Computed values

DFT-r2SCAN predicts that amorphous Hf–Si–O–N (21.9 at.% Hf, 14 at.% Si, 48.7 at.% O and 15.4 at.% N) (remark: a learned potential made the glass) has a static relative permittivity ε_r of 14.7.
DFT-r2SCAN gives amorphous Ta25.8La3.9O70.3 (remark: a learned potential made the glass) a static relative permittivity ε_r of 18.4.